half-Heusler RhScTe, (001) in-plane biaxial strain of +1.5% by DFT-PBEsol (remark: without LO-TO splitting) -> highest-frequency Γ mode without LO–TO splitting 230 cm⁻¹